DFT results

When the neutral V_Hf defect in a sheet of HfS2 (36-atom supercell, S-rich conditions) is calculated with revPBE (remark: doubtful: it includes the strain energy of another functional's geometry), the E_form is 2.6 eV.
When MoSSe (P63mc) is calculated with TPSS, the theoretical min. direct gap is 1.603 eV.